| crystal | system | method | remark | result |
|---|---|---|---|---|
| fifth transition state in the aqueous cleavage of the Si-N bond of Si(NH2)3-NHSi(OH)3 (a cluster model of silicon nitride) by F⁻ | 3 further explicit waters, etchant at 1 mol/L, associative path; at this point: Si-N breaks | B3LYP-D4/C-PCM | - | Si-N bond distance (bond to the leaving group) 2.524 Å; unsigned wavenumber of the imaginary mode 111 1/cm |
| adsorbate-free Ir(111) | Cl atom (bonded to Si, and to Ir of the surface) of intact adsorbed SiMe3Cl, coverage 0.98 per nm² | PBEsol ΔSCF on r2SCAN+rVV10 geometries | not checked against measurements; at best metastable, as a reacted form is lower | core-level Cl 2p3/2 binding-energy shift (relative to Cl bonded to Si in gaseous SiMe3Cl, after adding the adsorbate-free surface's work function) -0.47 eV |
| F⁻ production by DEA to gas-phase TeF5 with TeF4 as the neutral fragment | - | ωB97M-V//ωB97X-D3(BJ) | not checked against measurements | thermodynamic threshold (T = 0 K) -1.67 eV |
| N occupying the oxygen site in underdense a-InGaZnO4 (ρ = 5.53 g cm⁻³) | at an O site originally bonded to Zn at 1.96 Å, In at 2.05 Å, In at 2.07 Å | DD-PBE0 | a learned potential made the glass; not checked against measurements, and a related check on crystals missed; a single hole may be bound too weakly; one site in one model; includes a lasting rearrangement of the glass | correlation energy U 1.01 eV |
| an O vacancy holding one H in amorphous In-Si oxide (In:Si = 5:1) | charge +1, with H bonded to In at 1.69 Å, and 2.48 Å from the nearest O | r2SCAN meta-GGA | a learned potential made the glass; this method's wavenumbers just missed their lab check | highest harmonic wavenumber of H 1932 1/cm; q_Bader(H) -0.31 e |
| amorphous In-Zn-O with In:Zn = 1:3 | Zn atom (bonded to 4 O; 3.97 Å from the defect) at interstitial H (charge +1; as a hydroxyl; nearest metals Zn at 2.2 Å, Zn at 2.3 Å, In at 2.7 Å, In at 2.8 Å and Zn at 2.9 Å) | r2SCAN meta-GGA | not checked against measurements; a learned potential made the glass; without the cell's charged background, about 0.2 eV higher per unit of positive charge; with the core hole its sign may differ | Zn 1s binding energy shift in the initial-state approximation, relative to the Zn mean in the pristine film 0.08 eV; initial-state contribution to the Zn 1s binding energy shift, referenced to the same atom with no defect present 0.12 eV |
| amorphous mixed oxide of indium, gallium and zinc in the atomic proportions 3:1:1 | In atom (bonded to 5 O; 3.54 Å from the defect) at an O vacancy (charge 0; the missing O was bonded to 2 In and 1 Zn; nearest metals In at 1.3 Å, In at 2.2 Å, Zn at 2.8 Å, Ga at 3.2 Å and In at 3.5 Å) | HSE06 on r2SCAN geometries | such values missed their lab check, which had only other elements; a learned potential made the glass; includes a lasting rearrangement of the glass | ¹¹⁵In nuclear quadrupole coupling constant (C_Q) 265 MHz |
| bare Cu2O(111) | ordered monolayer of the sulfonic acid C6H6O3S (R-SO3H → RSO3* + H*, R = phenyl, H* on a surface anion), 3.23 molecules per nm², 1 per cell | optB88-vdW on rev-vdW-DF2 geometries | this kind of calculation missed its lab check; such changes were mostly too negative; a non-stoichiometric surface may be more stable; includes a rearrangement of the surface | ΔΦ (vacuum level shift, no band bending) -1.01 eV |